Calculations on rhombohedral AlPt (R-3m, rhombohedral) (constrained to the PtCu lattice) with SevenNet-l3i5 (machine-learned potential) yield an elastic stiffness c44 of 31.34 GPa, an isotropic Poisson ratio (VRH) of 0.393, a longitudinal wave velocity of the polycrystalline aggregate of 5.159 km/s, an aggregate shear-wave velocity V_S of 2.169 km/s and a Debye temperature Θ_D from the average sound velocity of 302.8 K.

With hybrid DFT (HSE06), we obtain for hexagonal GeLaNi (P6_3/mmc, hexagonal) a computed energy gap of 0.0 eV.

Calculations on tetragonal Au2CuTa (P4/mmm, tetragonal) with EAM (force field) (remark: doubtful: it relaxed to a cell whose proportions differ from the given one's by over 8%) yield a bulk modulus K of 123 GPa.

Calculations on Ta2Mo8AlNi (P-1) with hybrid DFT (HSE06) yield a DOS within ~0.4 eV of E_F of 0.619 states/eV per atom.

With hybrid DFT (HSE06), we obtain for monoclinic BaCa5O6 (C2/m, monoclinic) a mean distance between the calcium site and the 6 closest atoms of 2.449 Å.

With SCAN+rVV10, we obtain for cubic C2N4Sn (Pn-3m, cubic) (remark: doubtful) a reciprocal of the direction-averaged inverse hole effective mass of 1.923 m_0.

Calculations on tetragonal AuC2Na (P4/mmm, tetragonal) (under biaxial strain of -1% in the (001) plane) with SCAN+rVV10 yield an E_strain of 0.670 meV/atom and a mean biaxial stress (tension positive) of -0.339 GPa.

With hybrid DFT (HSE06), we obtain for NiAs-type IrSn (P6_3/mmc, hexagonal) (under 3 GPa pressure) a computed energy gap of 0.0 eV.